First-principles data

compound & space group & theory & result \\
\hline
Ca1 Cu2 In9 & I4$_1$/amd & DFT-r2SCAN & unsigned quadrupole coupling constant (QCC) of Cu 11.8 MHz; highest Cu NQR frequency 6.56 MHz \\
Cl5 Mn1 Np1 & C2/c & r²SCAN+U & net magnetic moment μ 0.00 Bohr magnetons per atom \\
S4 Sc2 Y1 Zr1 & P2/m & DFT-r2SCAN & formation energy per atom -2.00 eV/atom \\
BaSrGeSe4 & P21/m & r²SCAN + spin-orbit coupling & energy separation of the spin-split valence bands 0.00 meV; α (VB spin splitting) 0.00 eV Å; spin-orbit-induced spin splitting in the conduction band 0.00 meV; conduction-band spin-splitting constant α 0.00 eV Å \\
Ga4 Ni6 Y1 & P-6m2 & DFT-r2SCAN & interband imaginary permittivity ε″ at 3 eV 9.7; interband imaginary permittivity ε″ at 5 eV 7.6 \\
Ga1 La3 Zn1 & Cmcm & DFT-r2SCAN & density of states at the Fermi energy 0.69 per eV per atom \\
Au1 Ge1 La3 S7 & P6$_3$ & DFT-r2SCAN & unsigned quadrupole coupling constant (QCC) of Ge 11.0 MHz; highest Ge NQR frequency 1.84 MHz \\
As1 Cs1 Cu1 Rb1 & Ama2 & r²SCAN+rVV10 & minimum Cu–As interatomic distance 2.32 angstrom; minimum Rb–Cu interatomic distance 3.52 angstrom; minimum Cs–Cu interatomic distance 3.58 angstrom \\
Mn(SO$_4$)(OH)·2H$_2$O & P2$_1$/c & DFT-HSE06 & theoretical direct band gap 2.66 eV \\
Ba3CrHf2O9 & C2/m & r²SCAN+U & mean atoms-in-molecules (AIM) basin volume for Ba 21.2 Å^3; mean atoms-in-molecules (AIM) basin volume for Cr 7.0 Å^3; mean atoms-in-molecules (AIM) basin volume for Hf 9.8 Å^3; mean atoms-in-molecules (AIM) basin volume for O 12.8 Å^3 \\
Ce2 Cs2 Np1 S6 & C2/m & r²SCAN+rVV10 & n-type DOS effective mass 14 m_0; effective density of states at the conduction band edge at room temperature 1.3e+21 cm^-3; CB1–CB2 separation within the CBM spin channel 0.00 eV; separation between E$_c$↑ and E$_c$↓ 0.70 eV; effective hole mass 30 m_0; valence-band density-of-states effective mass 10 m_0 \\
La2GaAl7 & P4mm & DFT-r2SCAN & interband imaginary permittivity ε″ at 3 eV 22; interband imaginary permittivity ε″ at 5 eV 7.2 \\